DFT results

monoclinic PdMnO4 (C2/m, No. 12), nanosheet, 1 layer
functional: rVV10
remark: not the ground state
magnetic moment: 0.50 μB/atom

orthorhombic Ni2Co2Hf3Si5 (Pmm2, No. 25), Si_Co[0] center (next to 2 Hf and 6 Si), 24-atom cell, from the pure elements
functional: HSE06
remark: doubtful: it includes the strain energy of another functional's geometry
energy of formation: -0.01 eV